{"formula": "isolated Zr adatom on Al(100)", "xc": "transition-state theory on PBEsol with r²SCAN+rVV10's prefactor", "remark": "the same calculation in r2SCAN+rVV10 missed its lab check on barriers; the prefactor is assumed, and may be tenfold off", "rate per path of the adatom exchange mechanism with a surface-layer atom at 25 °C [s⁻¹]": 1.8e+09, "rate per path of the adatom exchange mechanism with a surface-layer atom at 100 °C [s⁻¹]": 8.2e+09, "rate per path of the adatom exchange mechanism with a surface-layer atom at 250 °C [s⁻¹]": 4.6e+10, "rate per path of the adatom exchange mechanism with a surface-layer atom at 400 °C [s⁻¹]": 1.2e+11}
{"formula": "AlGaSb2", "sg": "P-4m2, no. 115", "case": "vanadium-for-aluminum substitution, an ordered alloy", "xc": "HSE06", "remark": "spin-orbit coupling matters here, and is left out; less sure for a partly filled d or f shell; this method missed its lab check", "(0/-1) thermodynamic transition level above the valence band edge [eV]": 0.74, "(0/-1) thermodynamic transition level below the conduction band edge [eV]": 0.35}
{"formula": "reaction Co(iPr-amd)2* → Co(CH3CH(CH3)NC(CH2)NCH(CH3)CH3)(iPr-amd)* + H* on Si-terminated CoSi2(111) precovered with 6.1 H per nm²", "case": "1.49 nm² cell, iPr-amd: N,N'-diisopropylacetamidinate", "xc": "RPBE//rev-vdW-DF2", "remark": "the clean surface was searched harder than the layer; may be bound too weakly, as this method favours another spin", "ΔEa,app (covered − clean), with gas-phase reference states [eV]": 0.73}
{"formula": "monoclinic ZrO2", "sg": "P21/c", "case": "Ge on Zr's site next to N on O's site, charge +3, on the O site with 3 Zr at 2.05 to 2.16 Å", "xc": "r2SCAN", "remark": "such values missed their lab check, which had only other elements", "initial-state Zr 3d core-level binding energy shift relative to the pristine crystal for an atom 2.8 Å from the defect center [eV]": 0.63, "initial-state Zr 3d core-level binding energy shift relative to the pristine crystal for an atom 3.4 Å from the defect center [eV]": 0.63}
{"formula": "4H-SiC", "sg": "P63mc", "case": "F on C's site next to Ti on Si's site, 4H polytype, charge 0, spin 1/2, on the hexagonal site of Si and the quasi-cubic site of C, about Cs symmetry, nucleus: Si with 3 C at 1.86 to 1.93 Å, 2.88 Å from the atom with the most spin, mean of 2 alike", "xc": "HSE06", "remark": "the isotropic part lacks core polarization", "Fermi-contact hyperfine coupling a for silicon-29 [MHz]": -59.3, "axial component b of the ²⁹Si hyperfine tensor (A∥ = a + 2b) [MHz]": -11.4}
{"formula": "(001)-oriented polar orthorhombic HfO2 (space group Pca2_1) between short-circuited (110)-oriented tungsten electrodes", "case": "8 cation planes thick, bcc W strained to fit the film, abrupt single-domain model, polarization counted from cubic fluorite, with 1 O added for each outermost cation at its top interface, at the top electrode", "xc": "RPBE on r²SCAN+rVV10 geometries", "remark": "the same calculation in r2SCAN+rVV10 missed its lab check; includes any change in the interface's bonding", "ΔΦB for electrons (P away from electrode − P toward electrode) [eV]": 0.28}
{"formula": "alpha-Al2O3", "case": "tantalum-for-aluminum substitution, net spin 3 μB at charge -1 and 2 μB at charge -2", "xc": "HSE06", "remark": "one vibration describes it poorly; from an extrapolated curve; such values missed their lab check", "dimensionless Huang–Rhys coupling constant S for the defect relaxing in charge state -2 from its charge -1 geometry": 52}
{"formula": "gaseous VO(OEt)3", "case": "name: triethoxooxovanadium", "xc": "B2GP-PLYP-D3(BJ)//ωB97X-D3(BJ)", "remark": "not checked against measurements", "ionization energy (adiabatic) [eV]": 9.17, "vertical electron affinity [eV]": -0.35, "adiabatic electron affinity EA_ad [eV]": 0.84, "negative-ion vertical detachment energy [eV]": 1.61}
{"formula": "amorphous Si2N2O", "case": "reaction Si-N + CH3OH → Si-OCH3 + H-N of one molecule with one Si-N bond, at one 1.73 Å bond picked for a low transition state, with the attacked Si bonded to 1 O and 3 N, and the leaving N to 3 Si at angles of 93° and 156° to the bond", "xc": "rev-vdW-DF2 on r²SCAN+rVV10 geometries", "remark": "barely checked against measurements; a learned potential made the glass; other bonds change too; probably about 0.2 eV too low, to judge by coupled cluster on molecules; includes the molecule's move from another atom, where it may react more easily; the attacked bond doesn't fully break; a higher saddle may lie on the way", "activation energy Ea from the lowest-energy pre-reaction state at the bond [eV]": 1.06}
{"formula": "β-phase Ga2O3(010) surface after hydroxylation, with areal densities of 5.8 nm⁻² for terminal OH and 5.8 nm⁻² for bridging OH", "case": "reaction O-H* + In(NMe2)3 → O-In(NMe2)2* + HNMe2 (first ligand exchange), 1.37 nm² cell", "xc": "r²SCAN+rVV10", "remark": "not checked against measurements", "reaction energy from separated reactants to separated products [eV]": -1.75, "reaction energy from separated reactants to separated products, best site found [eV]": -2.84, "E(adsorbed products) − E(separated reactants), before desorption [eV]": -1.86, "ΔE_des of the gaseous product [eV]": 0.11}
{"formula": "thermal ALD cycle WO2Cl2 / purge / H2O / purge for W on W(110)", "case": "doses: 10 Pa for 2 s then 100 Pa for 10 s, with 5 s purges", "xc": "a mean-field microkinetic model on rev-vdW-DF2 (worse than guessing on published processes)", "remark": "this model missed its lab check; saturation is unsure, as dense layers rebuild the surface; no growth of W, with solid W17O47 favoured; that may be false, as this functional puts deposition too far uphill", "net W atom uptake per ALD cycle at 100 °C [atoms/nm²]": 0.00, "net W atom uptake per ALD cycle at 200 °C [atoms/nm²]": 0.00, "net W atom uptake per ALD cycle at 300 °C [atoms/nm²]": 0.00, "net W atom uptake per ALD cycle at 400 °C [atoms/nm²]": 0.00}
{"formula": "amorphous In-Ga-O with In:Ga = 1:1", "case": "O atom (neighbours Ga at 1.96 Å (which has 5 O), In at 2.03 Å (4 O), In at 2.16 Å (5 O); 2.79 Å from the defect) at an O vacancy holding one H (charge +1; as H on metal; the missing O was bonded to 1 In and 2 Ga; nearest metals Ga at 1.9 Å, Ga at 1.9 Å, In at 2.4 Å, In at 3.4 Å and Ga at 3.5 Å)", "xc": "HSE06 on r²SCAN geometries", "remark": "such values missed their lab check; a learned potential made the glass", "¹⁷O QCC (C_Q) [MHz]": 6.31, "η (EFG)": 0.42}